r2SCAN + spin-orbit coupling gives ordered Cd0.5Zn0.5Te0.75Se0.25 [C2] a VB split-off energy of 0.74 eV, a spin splitting ΔE_VB of 0.00 meV, a conduction-band spin splitting of 0.00 meV and a conduction-band spin-splitting coefficient α of 0.05 eV Å.